First-principles data

According to GGA-PBEsol, Cu2AlSn (space group P-6m2) (remark: doubtful) has a density of states N(E) averaged over approximately E_F ± 0.2 eV of 0.302 states/eV per atom.

At the SCAN level, Ti2Nb2VN5 (space group I4mm) shows a density of states N(E) averaged over approximately E_F ± 0.2 eV of 0.491 states/eV per atom.

At the TPSS level, FeB-type TiSi (space group Pnma) (+2.25% equibiaxial strain in (001)) shows a density of states N(E) averaged over approximately E_F ± 0.2 eV of 0.310 states/eV per atom.

At the LDA level, Sn2S2SeTe (space group P3m1) shows a density of states N(E) averaged over approximately E_F ± 0.2 eV of 0.246 states/eV per atom.